* MgZrIrIn (space group F-43m, No. 216): GGA-PBEsol harmonic mean of the directional hole effective masses 0.560 mₑ, isotropic shear modulus μ (Hill approximation) 52.50 GPa, Young's modulus (Voigt–Reuss–Hill average) 140.2 GPa, elastic constant C11 168.7 GPa, elastic constant C12 128.1 GPa
* CdAt2 (space group C2/m): LDA harmonic mean of the directional hole effective masses 0.601 mₑ